{"compound": "Zr2Sn", "space_group": "P63/mmc", "method": "r²SCAN", "shear modulus of elasticity [GPa]": 59, "Young's modulus of elasticity [GPa]": 151}
{"compound": "CsRb5BaBi4Zr4O18", "space_group": "P2/m, No. 10", "method": "r²SCAN", "shear modulus of elasticity [GPa]": 33, "Young's modulus of elasticity [GPa]": 83}
{"compound": "(NH4)2C2O4·H2O", "space_group": "P21212, No. 18", "method": "r²SCAN+rVV10", "shear modulus of elasticity [GPa]": 13, "Young's modulus of elasticity [GPa]": 34}
{"compound": "Cs2Rb6K4Na2Si4Te3F24", "space_group": "R-3m, No. 166", "method": "r²SCAN", "shear modulus of elasticity [GPa]": 7, "Young's modulus of elasticity [GPa]": 20}
{"compound": "Y9Co8Al7", "space_group": "Pm, No. 6", "method": "r²SCAN", "shear modulus of elasticity [GPa]": 40, "Young's modulus of elasticity [GPa]": 102}
{"compound": "Mg2NiIrAl", "space_group": "I4mm, No. 107", "method": "r²SCAN", "shear modulus of elasticity [GPa]": 63, "Young's modulus of elasticity [GPa]": 155}
{"compound": "KNaNi2Rh2AlSi3", "space_group": "P4mm, No. 99", "method": "r²SCAN", "shear modulus of elasticity [GPa]": 28, "Young's modulus of elasticity [GPa]": 68}
{"compound": "W2Pt2C", "space_group": "P63/mmc", "method": "r²SCAN", "shear modulus of elasticity [GPa]": 112, "Young's modulus of elasticity [GPa]": 299}